Computed values

1. atomic hydrogen on the bare Al(111) surface, 0.91 adsorbates per nm²: r2SCAN+rVV10 d$_{min}$(H_ads-Al_surf) 1.90 Å
2. a-InZnO (In:Zn = 2:1), In atom (neighbours O at 2.02, 2.07, 2.10, 2.29 and 2.37 Å; nearest metal Zn at 2.78 Å; 2.72 Å from the defect) at an O vacancy holding one H (charge 0; as H on metal; the missing O was bonded to 3 In; nearest metals In at 2.0 Å, In at 2.0 Å, In at 2.7 Å, In at 3.4 Å and In at 3.5 Å): LAK on r2SCAN geometries (remark: a learned potential made the glass; it may ionize in a larger cell; this form is never the stable one in HSE06) integrated s spin density within the atom's PAW sphere -0.003 electrons, on-site p spin magnetisation within the PAW radius 0.000 electrons, d-orbital spin population in the atom's PAW sphere 0.005 electrons
3. gaseous Ru(allyl)2(CO)2, name: bis(allyl)dicarbonylruthenium: binary-encounter-Bethe (BEB) theory on Hartree-Fock orbitals with an ωB97M-V threshold (remark: not checked against measurements; Hartree-Fock's electronic state may differ from DFT's) total electron-impact ionization cross section at the peak 24.4 Å², electron energy at the peak of the ionisation cross section 80 eV
4. gas-phase reaction AsMe2(OEt) → AsMe2 + OEt: ωB97M-V//PBE0-D3(BJ) (remark: not checked against measurements) bond dissociation enthalpy at 298 K 293.9 kJ/mol, G(products) − G(reactants) at 298 K and 1 bar 238 kJ/mol, G(products) − G(reactants) at 500 K and 1 bar 199 kJ/mol, G(products) − G(reactants) at 700 K and 1 bar 160 kJ/mol
5. [In(C$_{4}$H$_{4}$NO$_{2}$)(H$_{2}$O)$_{5}$]²⁺ complex in water, octahedral, singlet, ligand bound by 1 amide N; ligand, in any protonation state: succinimidate: B3LYP-D4/C-PCM with 12 explicit outer waters mean bond length from In to the ligand's amide N 2.219 Å, mean In–O(aqua) distance 2.206 Å, count of donated hydrogen bonds to outer-sphere water 8, number of hydrogen bonds accepted from outer-sphere water molecules 3
6. p(2×1)-O/Mo(110) (0.5 ML, threefold hollow), surface Mo atom (bonded to O and 10 Mo, and to N of the adsorbate; 0.9 Å below the adsorbate-free surface's top heavy atom) beside intact adsorbed HfCp(NMe2)3, adsorbate coverage of 0.89 per nm²: RPBE ΔSCF on r2SCAN+rVV10 geometries (remark: its lab check passed, but had no case like this; at best metastable, as a reacted form is lower) binding energy E$_{b}$ of the molybdenum 3d5/2 level with respect to the Fermi energy after calibration to one experimental line 228.08 eV, Mo 3d5/2 core-level shift with respect to the substrate line 0.19 eV
7. amorphous SiO2 with 4.1 OH per nm², etch step (*O)3Si(OH) + HF(g) → (*O)2SiF(OH) + *OH (HF breaking the Si-O back bond), at a site where one Si atom starts bonded to O at 1.59, O at 1.61, O at 1.64, O at 1.65 Å, 1.45 nm² cell: rev-vdW-DF2//r2SCAN+rVV10 (remark: r2SCAN+rVV10 missed its lab check on barriers; a higher saddle may lie on the way; one patch of a glass that a learned potential made; one site of one small amorphous model; the surface is metastable, as it has a lower form) activation energy from the adsorbed state 1.39 eV, energy of the TS referenced to the separated reactants 0.69 eV, barrier height for the reverse reaction 0.77 eV
8. amorphous SiN:H network in which H makes up 20% of the atoms (Si$_{44}$N$_{62}$H$_{26}$ cell), one triplet O2 molecule, passing through the bottleneck of one cell (ring of 7 Si and 7 N), centred 1.27 Å from the nearest atom of the undeformed glass, tightest contact O to H at 1.76 Å: r2SCAN on r2SCAN+rVV10 geometries (remark: not checked against measurements; the glass is a bond-switching model; the search can miss sites where the gas takes an electron or reacts; for the intact gas, which may also react with the glass; the gas is partly an ion, which semilocal DFT favours; some of the gas's spin passes to the glass) E$_{TS}$ − E$_{gas}$ for permeation (TS: highest point of the easiest path through the glass, gas: free-gas reference state) 4.19 eV, E$_{TS}$ − E$_{min}$ for diffusion (TS: highest point of the easiest path through the glass, min: lowest-energy site) 3.81 eV
9. O vacancy in amorphous Ga–Zn–O with a cation ratio Ga:Zn of 1:5, averaged over 4 sites, each O site surrounded by 2 Ga + 1 Zn, Fermi level at the conduction band minimum, referenced to ½O$_{2}$: DFT-HSE06 (remark: a learned potential made the glass; not checked against measurements) defect formation energy E^f[X^q] for q = 0 3.56 eV
10. the aqueous cleavage of the Si-Si bond of Si(SiH3)(OH)2-SiH3 (a cluster model of silicon) by OH⁻, 3 further explicit waters, etchant at 1 mol/L, associative path: r2SCAN-D4/SMD//B3LYP-D4 (remark: this method missed its lab check) ΔG$_{RC}$ relative to isolated reactants (T = 25 °C) -19.3 kJ/mol, ΔG$_{TS1}$ relative to the sum of the isolated reactants (Si–O bond making, T = 25 °C) 31.2 kJ/mol, ΔG for forming the first intermediate, an adduct, from the separate reactants at 25 °C 7.6 kJ/mol, Gibbs energy change from the separated reactants to transition state 2 (Si–Si bond scission) at 25 °C 10.0 kJ/mol, relative Gibbs energy ΔG of INT2 (bond cleaved, incoming group bound to the central atom, 25 °C, separated reactants as zero) -25.4 kJ/mol, Gibbs free energy of TS3 (H transfer) relative to the separated reactants at 25 °C -23.1 kJ/mol
11. bare InP(110), Hf atom (bonded to 4 Cl, and to P of the surface) of intact adsorbed HfCl4, coverage 0.68 per nm²: PBEsol ΔSCF on r2SCAN+rVV10 geometries (remark: not checked against measurements; less sure, as electrons probably drifted into a level that the hole pulls down; less sure for a transition metal in a compound) Hf 4f7/2 chemical shift referenced to the hafnium atom bonded to 4 Cl in the free HfCl$_{4}$ molecule -2.48 eV
12. amorphous InGaZnO4, hydroxyl's O at interstitial H (charge +1): LAK with a full core hole on r2SCAN geometries (remark: such values missed their lab check; a learned potential made the glass; some sites aren't minima in HSE06; some sites include a lasting rearrangement of the glass) center of gravity of the O K-edge absorption between 528 and 548 eV, averaged over the 4 sites with 1 In and 1 Zn nearest neighbors (1 eV broadening, calibrated against the experimental ZnO peak) 539.29 eV, center of gravity of the O K-edge absorption between 528 and 548 eV, averaged over the 11 sites with 1 In and 2 Zn nearest neighbors (1 eV broadening, calibrated against the experimental ZnO peak) 539.47 eV, site-averaged O K-edge onset shift ΔE$_{onset}$ (61 sites, relative to the same atom in the defect-free cell) 1.96 eV, minimum signed shift among 61 sites of the O K-edge NEXAFS onset from that of the same atom in the defect-free cell 1.20 eV, ΔE$_{onset}$ (O K-edge XAS, same atom with defect minus without, max over 61 sites) 2.87 eV, 1σ dispersion of the change in onset position of the oxygen K absorption edge over 61 sites 0.36 eV
13. wurtzite AlN (space group P63mc), Sc on Al's site: DFT-r2SCAN Bader charge of the Sc atom in charge state 0 1.88 e
14. a-Si$_{2}$N$_{2}$O, reaction Si-N + H2 → Si-H + H-N of one molecule with one Si-N bond, at one 1.77 Å bond picked for a low transition state, with the attacked Si bonded to 4 N, and the leaving N to 3 Si at angles of 120° and 132° to the bond, before the molecule comes: r2SCAN+rVV10 (remark: a learned potential made the glass) net atomic charge on the attacked Si (Bader) 3.06 e, net atomic charge of the leaving N from Bader analysis -2.30 e
15. diamond cubic Si (space group Fd-3m), Al on Si's site next to interstitial C, in its lowest form at each charge: DFT-HSE06 acceptor ionization energy (0/−) 0.78 eV, pressure coefficient of the (0/-1) transition level relative to the valence band maximum 3 meV/GPa, d[E$_{C}$ − ε(0/-1)]/dP -20 meV/GPa
16. a free-standing (100) film of 6 cation layers cut from θ (C2/m) Al2O3, indexed on a 11.8 × 2.9 × 5.6 Å cell, 2×1 cell, with 1 × (O replaced by 2 F) on each face per 33 Å² cell: one-shot HSE06 on r2SCAN+rVV10 orbitals and geometries (remark: not checked against measurements) surface energy (mean of both faces, relative to the crystal and free HF and H2O at 0 K) 0.38 J/m2, energy relative to the bulk α (corundum, R-3c) phase and free HF and H2O at 0 K 109.3 meV per cation, energy of the crystal that it was cut from relative to the bulk α (corundum, R-3c) phase 45.1 meV per cation, ΔE per O → 2 F exchange vs. the bare slab (HF in, H$_{2}$O out, negative if favorable) -0.605 eV, IP − IP_bare (each from the bulk valence band edge and averaged over both faces) 2.37 eV
17. product complex of the gas-phase silylation Co(tmeda)Cl2 + SiH4 → Co(tmeda)(SiH3)Cl + HCl, quartet; tmeda: tetramethylethylenediamine: r2SCAN-D4//ωB97X-D3(BJ) (remark: not checked against measurements) enthalpy at 298 K with respect to the infinitely separated reactants 104.7 kJ/mol
18. the gas-phase ion-pair formation e⁻ + TeHEt → TeH⁻ + C2H5⁺ + e⁻: CCSD(T)//ωB97X-D3(BJ) (remark: not checked against measurements) E$_{th}$ (thermochemical, 0 K) 8.21 eV
19. amorphous In-Ga-Zn oxide (In:Ga:Zn = 2:1:2), Ga atom (bonded to 4 O; 3.35 Å from the defect) at interstitial H (charge -1; as H on metal; nearest metals Zn at 1.6 Å, Zn at 1.7 Å, Ga at 2.8 Å, Zn at 3.3 Å and Ga at 3.3 Å): DFT-r2SCAN (remark: such values missed their lab check; a learned potential made the glass; usually not the lowest form at this charge; the sign means little, as η is near 1) C_Q (e²qQ/h) of ⁷¹Ga -12.1 MHz, asymmetry parameter η of the electric field gradient tensor 0.99
20. zircon-type hafnium silicate, $\mathrm{V_{O}}$, net magnetization 1 μB (q = +1), 0 μB (q = 0): HISS (remark: one charge is never the lowest (negative U); such values missed their lab check) emission linewidth at 0 K for electron capture by the +1 charge state 0.60 eV, emission FWHM at 0 K for hole capture in charge state 0 0.61 eV
21. I loss from SiI$_{3}$OC(CH$_{3}$)(CHC(CH$_{3}$)(O))* to give SiI$_{2}$OC(CH$_{3}$)(CHC(CH$_{3}$)(O))* + I* on RhSi(011) (MnP-type, Si-terminated, axis convention b < a < c): harmonic transition-state theory on rev-vdW-DF2 (remark: this method missed its lab check on barriers) log10 of the reverse rate constant in s⁻¹ at 300 °C, per site at unit coverages -5.2, common logarithm of the reaction probability per molecule striking the surface from the gas at 300 °C 0.0
22. interstitial H in amorphous In-Ga-Zn oxide (In:Ga:Zn = 2:2:1), 168-atom sample no. 3: DD-PBE0 (remark: a learned potential made the glass; not checked against measurements) depth of the (+1/-1) level below the conduction band edge with each charge state at its most stable site and only the hydride counted at -1 -0.53 eV, depth of the thermodynamic transition level ε(+1/-1) below the CBM, using the most stable site for each charge -0.03 eV
23. intermetallic PtAl (space group P2$_{1}$3), random vacancies on the Al sublattice, 12% of Al sites, equivalent to 6.2 per 100 total lattice sites: DFT-PBEsol RMS atomic displacement from lattice sites 0.07 Å, largest principal strain against the perfect crystal at equal volume (in any cell, uncertain by up to 2 points) 0.2 %
24. gas-phase dissociation RhCp(py)⁺ (rearranged) → Rh(py)⁺ (rearranged) + Cp, py: pyridine: ωB97M-V//ωB97X-D3(BJ) (remark: not checked against measurements) ΔE of dissociation at 0 K 3.47 eV
25. (100)-oriented Si$_{0.5}$Ge$_{0.5}$ in the 2×1 dimer reconstruction with one chemisorbed H at every dimer atom, Cl atom (bonded to Si of the surface) of reacted ClF3 (split into Cl (on Si) and 3 × F (on Si)), adsorbate coverage of 0.82 per nm²: r2SCAN+rVV10 (remark: one random arrangement of the alloy; other products may be lower) Cl–Si(surf) bond length 2.07 Å, height along the surface normal, measured from the adsorbate-free slab's topmost heavy atom 2.2 Å
26. reaction Rh(acac)3(g) + Al(CH3CH(CH2)CH3)3(g) → RhAl(s) + 3 CH2CCH2(g) + 6 C2H4(g) + 6 CO(g) + 6 H2(g), acac: acetylacetonate: ωB97M(2) with measured sublimation enthalpies and rev-vdW-DF2's formation energy of the solid (remark: the same calculation in ωB97M-V missed its lab check) reaction enthalpy at 298 K 14.57 eV
27. Na–Ru pair (neutral atoms, isolated), lowest-lying state found, unrestricted orbitals: scalar-relativistic CCSD(T) (remark: unlike r2SCAN's) net number of unpaired electrons at 0.6 Å 3, net number of unpaired electrons at 0.9 Å 3
28. clean C54-TiSi$_{2}$(001) surface, reaction Mo(MeCp)(CO)2(NO) → O* + C8H7MoNO2* (Mo(MeCp)(CO)2(NO) = dicarbonyl(methylcyclopentadienyl)(nitrosyl)molybdenum), 1.57 nm² supercell: rev-vdW-DF2//r2SCAN+rVV10 (remark: not checked against measurements; other bonds change too; the slab has a lower form) reaction energy from the separated reactants to the adsorbed products, with the surface annealed -6.78 eV
29. gas-phase dissociative ionization e⁻ + SiH(OMe) → SiH + OCH3⁺ (rearranged) + 2 e⁻: r2SCAN-D4//ωB97X-D3(BJ) (remark: not checked against measurements) E$_{th}$ (thermochemical, 0 K) 11.84 eV
30. gas-phase dissociative ionization e⁻ + HfCpF2 → HfCpF⁺ + F + 2 e⁻: r2SCAN-D4//ωB97X-D3(BJ) (remark: not checked against measurements) E$_{th}$ (thermochemical, 0 K) 13.31 eV
31. 2H-MoSe$_{2}$ (space group P63/mmc) doped with 2.0×10²¹ cm⁻³ bromine occupying 6.25% of the selenium sites, layered bulk, neutral dopants in a periodic supercell, undoped r2SCAN+rVV10 lattice parameters, without SOC: HSE06 on r2SCAN+rVV10 geometries (remark: not checked against measurements; its carriers are neither clearly free nor bound; the conduction band edge is ill-defined) shift on doping of the fourth-lowest level into which the conduction band edge splits (majority spin) 0.147 eV, spectral weight of the fourth-lowest level into which the conduction band edge splits (majority spin) 16 %
32. amorphous In-Ga oxide (In:Ga = 1:1), O atom (bonded to 2 In and 1 Ga at 1.87 to 2.09 Å), defect-free, quenched sample 3: r2SCAN with semicore states (remark: such values missed their lab check; a learned potential made the glass) ¹⁷O NMR quadrupolar coupling parameter C_Q 3.12 MHz